## Mn1 S4 Sn1, neutral Mn vacancy in a sheet, 36-atom simulation cell
DFT-LDA results
work function: 6.38 eV

## Ag7 Pt3 in Pmm2, orthorhombic, (110) surface, film thickness 4.6 Å
r2SCAN meta-GGA results
work function: 4.91 eV

## Ga1 Pd1 Rh1 Zn1, (110)-oriented film, ≈8 Å thick, Ga → Sn substitution at the outermost Ga sites
HSE06 hybrid DFT results
work function: 4.64 eV

## Ni2 Ru1 W1 in I4/mmm, tetragonal, (100) surface, film thickness 5.4 Å
r2SCAN meta-GGA results
work function: 4.60 eV

## Mo2 Nb1 Ta1 in Cmm2, orthorhombic, (010) surface, film thickness 6.9 Å
r2SCAN meta-GGA results
work function: 4.72 eV

## Mn1 Sb1 Te1, 2D form
HSE06 hybrid DFT results
remark: doubtful
work function: 4.45 eV

## C4 Si1 Ta1 Zr2 in P3m1, trigonal, (11-20) surface, film thickness 8.5 Å
HSE06 hybrid DFT results
work function: 3.11 eV

## Mg5Pt3 in I4/mcm, (101) surface, 7.0 Å film
DFT (PBEsol) results
work function: 3.71 eV

## Pt1 Si2 Y3 Zn3, (10-10)-oriented film, ca. 12 Å thick, in the ordered crystal's own setting
r2SCAN meta-GGA results
work function: 2.92 eV

## Al2 Nb1 Pt3 in P4/mmm, tetragonal, (101) surface, film thickness 8.2 Å
HSE06 hybrid DFT results
work function: 4.44 eV

## La1 Pd1 Si1 in P63/mmc, hexagonal, (11-20) surface, film thickness 8.4 Å
DFT (PBEsol) results
work function: 3.83 eV

## Bi1 O1 S2 Te1 in P4/nmm, tetragonal, (100) surface, film thickness 11.8 Å
DFT (PBEsol) results
work function: 4.75 eV

## Al4 Fe5 W1 in P4/mmm, tetragonal, (101) surface, film thickness 8.5 Å
DFT (PBEsol) results
work function: 4.24 eV

## Ni5 Pt1 in P4/mmm, tetragonal, (101) surface, film thickness 12.5 Å
DFT (PBEsol) results
work function: 4.86 eV

## Ti2InGa in P4/mmm, (110) surface, 4.1 Å film
r2SCAN meta-GGA results
work function: 4.21 eV

## RuPtNi2Al2 in P4mm, (110) surface, 3.9 Å film
r2SCAN meta-GGA results
work function: 4.90 eV

## Ga1 Sb1 Sn2 in I-42d, tetragonal, (110) surface, film thickness 4.5 Å
MS-B86bl results
work function: 4.19 eV

## Ag4 Rh1 Sc5 in P4/mmm, tetragonal, (101) surface, film thickness 13.0 Å
vdW-DF3-opt1 results
work function: 3.64 eV

## Al4 Mn1 in I4/m, tetragonal, (110) surface, film thickness 8.8 Å
TASK results
remark: doubtful
work function: 4.18 eV

## Ag1 Rh2 Zn3 in P4/mmm, tetragonal, (101) surface, film thickness 11.5 Å
HSE06 hybrid DFT results
work function: 3.92 eV

## Ag8 Ge1 in I4/mmm, tetragonal, (100) surface, film thickness 17.2 Å
DFT-LDA results
work function: 4.58 eV

## Ba1 La1 Te2 in R-3m, rhombohedral, (11-20) surface, film thickness 9.3 Å
r2SCAN+rVV10 results
work function: 2.58 eV

## Pt, (10-10)-oriented film, thickness: approx. 10 Å
HSE06 hybrid DFT results
work function: 5.52 eV

## Ba1 Pt1 Sr1 in F-43m, cubic, (110) surface, film thickness 5.3 Å
HLE17 results
work function: 2.54 eV